{"formula": "gaseous CoBr⁺", "case": "quartet, cation of: cobalt monobromide", "xc": "ωB97X-D3(BJ)", "zero-point energy [eV]": 0.023, "harmonic frequency ωe [cm⁻¹]": 372}
{"formula": "gaseous GaMe2(NC4H8)", "case": "name: dimethyl(pyrrolidino)gallium", "xc": "ωB97X-D3(BJ)", "zero-point energy [eV]": 5.220}
{"formula": "gaseous SnF2(OH)⁺", "case": "singlet, cation of: difluoro(hydroxo)tin", "xc": "ωB97X-D3(BJ)", "zero-point energy [eV]": 0.477, "ω_min (harmonic) [cm⁻¹]": 135, "harmonic wavenumber of the highest-frequency mode [cm⁻¹]": 3758}
{"formula": "gaseous ZrCl(OH)⁻", "case": "doublet, anion of: chloro(hydroxo)zirconium", "xc": "ωB97X-D3(BJ)", "zero-point energy [eV]": 0.350}
{"formula": "gaseous Te(vinyl)Cl", "case": "name: chloro(vinyl)tellurium", "xc": "ωB97X-D3(BJ)", "zero-point energy [eV]": 1.182, "ω_min (harmonic) [cm⁻¹]": 107, "harmonic wavenumber of the highest-frequency mode [cm⁻¹]": 3255}
{"formula": "gaseous BCl2(NCO)⁻", "case": "doublet, anion of: dichloro(isocyanato)borane", "xc": "ωB97X-D3(BJ)", "zero-point energy [eV]": 0.506, "ω_min (harmonic) [cm⁻¹]": 28, "harmonic wavenumber of the highest-frequency mode [cm⁻¹]": 2404}
{"formula": "gaseous Sc(OMe)⁺", "case": "doublet, cation of: methoxoscandium", "xc": "ωB97X-D3(BJ)", "zero-point energy [eV]": 1.137, "ω_min (harmonic) [cm⁻¹]": 163, "harmonic wavenumber of the highest-frequency mode [cm⁻¹]": 3155}
{"formula": "gaseous SnH2(C2H4)⁺", "case": "doublet, cation of: (ethylene)dihydridotin", "xc": "ωB97X-D3(BJ)", "zero-point energy [eV]": 1.801}
{"formula": "gaseous SiH⁺", "case": "singlet, cation of: silylidyne radical", "xc": "ωB97X-D3(BJ)", "zero-point energy [eV]": 0.135, "harmonic frequency ωe [cm⁻¹]": 2177}
{"formula": "gaseous AlCl2(OiPr)", "case": "name: dichloro(isopropoxo)aluminium", "xc": "ωB97X-D3(BJ)", "zero-point energy [eV]": 2.798}
{"formula": "gaseous Mn(CO)3⁺", "case": "quintet, cation of: tricarbonylmanganese", "xc": "ωB97X-D3(BJ)", "zero-point energy [eV]": 0.593, "ω_min (harmonic) [cm⁻¹]": 31, "harmonic wavenumber of the highest-frequency mode [cm⁻¹]": 2307}
{"formula": "gaseous ScCl2Br", "case": "name: bromodichloroscandium", "xc": "ωB97X-D3(BJ)", "zero-point energy [eV]": 0.092}
{"formula": "gaseous Hf(MeCp)2⁺", "case": "doublet, cation of: bis(methylcyclopentadienyl)hafnium", "xc": "ωB97X-D3(BJ)", "zero-point energy [eV]": 6.133}
{"formula": "gaseous SnH2(OMe2)⁺", "case": "doublet, cation of: (dimethyl ether)dihydridotin", "xc": "ωB97X-D3(BJ)", "zero-point energy [eV]": 2.590}
{"formula": "gaseous CoBr2⁺", "case": "quintet, cation of: cobalt dibromide", "xc": "ωB97X-D3(BJ)", "remark": "a ground state's spin is unsure", "zero-point energy [eV]": 0.043}
{"formula": "gaseous Mo(OEt)", "case": "name: ethoxomolybdenum", "xc": "ωB97X-D3(BJ)", "zero-point energy [eV]": 1.896}
{"formula": "gaseous Mo(C4H6)(CO)4⁻", "case": "doublet, rearranged, anion of: (butadiene)tetracarbonylmolybdenum", "xc": "ωB97X-D3(BJ)", "zero-point energy [eV]": 3.231}
{"formula": "gaseous SrMe2", "case": "name: dimethylstrontium", "xc": "ωB97X-D3(BJ)", "zero-point energy [eV]": 1.762}
{"formula": "gaseous SiFBrI", "case": "name: bromofluoroiodosilyl radical", "xc": "ωB97X-D3(BJ)", "zero-point energy [eV]": 0.139}
{"formula": "gaseous c-C4H3F5⁻", "case": "doublet, much stretched, anion of: 1,1,2,2,3-pentafluorocyclobutane", "xc": "ωB97X-D3(BJ)", "remark": "the ion is at best metastable", "zero-point energy [eV]": 1.808}
{"formula": "gaseous BI⁺", "case": "doublet, cation of: boron monoiodide", "xc": "ωB97X-D3(BJ)", "zero-point energy [eV]": 0.050, "harmonic frequency ωe [cm⁻¹]": 810}
{"formula": "gaseous CuF(dmap)⁻", "case": "singlet, anion of: (1-dimethylamino-2-propoxo)fluorocopper", "xc": "ωB97X-D3(BJ)", "zero-point energy [eV]": 4.683}
{"formula": "gaseous CuI⁻", "case": "doublet, anion of: copper monoiodide", "xc": "ωB97X-D3(BJ)", "zero-point energy [eV]": 0.012, "harmonic frequency ωe [cm⁻¹]": 188}
{"formula": "gaseous COS", "case": "name: carbonyl sulfide", "xc": "ωB97X-D3(BJ)", "zero-point energy [eV]": 0.257}